r2SCAN meta-GGA run on fergusonite LuNbO4, (001) in-plane biaxial strain of +1% finished: energy relative to the unstrained cell = 1.370 meV/atom, mean in-plane stress, positive in tension = 1.830 GPa
r2SCAN+D3(BJ) run on Al6P2AsSb3 [P3m1], (11-20) in-plane biaxial strain of +1.5% finished: energy relative to the unstrained cell = 5.049 meV/atom, mean in-plane stress, positive in tension = 2.144 GPa
GFN1-xTB (tight binding) run on face-centered cubic Ir, -2.25% strain applied along the [111] axis finished: energy relative to the unstrained cell = 6.525 meV/atom, uniaxial stress, positive in tension = -6.786 GPa
PET-OMat-S+D3(BJ) (machine-learned potential) run on Ba2TcH7 [Cm], [001]–[010] shear strain: +6.75% finished: energy relative to the unstrained cell = 1.485 meV/atom, shear stress = 0.419 GPa
DFT (PBEsol) run on Na2LiInBr2Cl4 [P1], +1.6% strain applied along the [100] axis finished: energy relative to the unstrained cell = 0.590 meV/atom, uniaxial stress, positive in tension = 0.446 GPa
DFT-LDA run on InSn [P4/mmm], ε = +2% along [100], all other strain components zero (remark: doubtful) finished: energy relative to the unstrained cell = 3.134 meV/atom
r2SCAN+D3(BJ) run on CaC2N2Se2 [C2/c], ε = +3.6% along [010], all other strain components zero finished: energy relative to the unstrained cell = 4.569 meV/atom, uniaxial stress, positive in tension = 2.108 GPa
r2SCAN+D4 run on In2GaAlP4 [Cm], (100) in-plane biaxial strain of -3.6% finished: energy relative to the unstrained cell = 32.96 meV/atom, mean in-plane stress, positive in tension = -6.745 GPa